crystal  space group  theory  result
ordered SnTe0.75S0.25  Pmn21, No. 31  r²SCAN+rVV10  theoretical E_g^dir 0.21 eV; theoretical SOC-corrected band gap 0.10 eV
BaSrCoF6  P-31c  hybrid DFT (HSE06)  theoretical E_g^dir 5.25 eV
C21H15ClO2S  P-1, No. 2  r²SCAN+rVV10  theoretical E_g^dir 2.58 eV
C2H6ClN3OS  P21/c, No. 14  hybrid DFT (HSE06)  theoretical E_g^dir 4.90 eV; theoretical SOC-corrected band gap 4.79 eV